First-principles data

Task: estimate the MACE-MPA-0 (machine-learned potential) result for the (10-10) surface of PdNi (space group R-3m) (6.1 Å film).
Answer: surface energy σ 1.64 J/m^2

Task: estimate the GGA-PBE result for the (100) surface of Zr3Ti2N5 (space group C2/m) (14.2 Å film).
Answer: electron work function 2.81 eV